DFT results

[LAK] WGe2SiO8 in P3 (remark: doubtful: it includes the strain energy of another functional's geometry): formation energy per atom = -2.06 eV per atom
[PBEsol] MnFeNi6 in P4/mmm: formation energy per atom = -0.09 eV per atom
[PBE] ordered Co2Si0.75Ge0.25 in Pm, ferromagnetic order (remark: doubtful: it includes the strain energy of another functional's geometry): formation energy per atom = -0.32 eV per atom
[PET-OMat-S (machine-learned potential)] In5Bi in R-3m (remark: doubtful: it relaxed to a cell whose proportions differ from the given one's by over 8%): formation energy per atom = 0.04 eV per atom
[MACE-MPA-0+D3(BJ) (machine-learned potential)] CuMn2AsSe4 in Cm: formation energy per atom = -0.23 eV per atom
[PBE] ScMn6GaGe5 in P-6m2: formation energy per atom = -0.29 eV per atom
[r2SCAN] Al3BP2As2 in Pmm2 (remark: doubtful: it includes the strain energy of another functional's geometry): formation energy per atom = -0.41 eV per atom
[PBE] Nd2NiB10 in Pbam: formation energy per atom = -0.53 eV per atom
[LDA] Mo4S4SeTe3 in P3m1 (remark: doubtful: it includes the strain energy of another functional's geometry): formation energy per atom = -0.64 eV per atom
[PBEsol] ScGe2TaS6 in Fm-3m: formation energy per atom = -0.39 eV per atom
[PBE] ordered Ta0.5Nb0.5O2 in Cmmm: formation energy per atom = -2.58 eV per atom
[SevenNet-l3i5 (machine-learned potential)] Ni3Cu3InBi in Pm (remark: doubtful: it relaxed to a cell whose proportions differ from the given one's by over 8%): formation energy per atom = 0.05 eV per atom